Computed values

C4H6O7Sr(001) in P21, terminated by H (out of HO) over a half layer of O, H, Sr, a half layer of O, O (out of HO) and O / r²SCAN+rVV10 / outer atoms move out from slab middle (H) 0.03 Å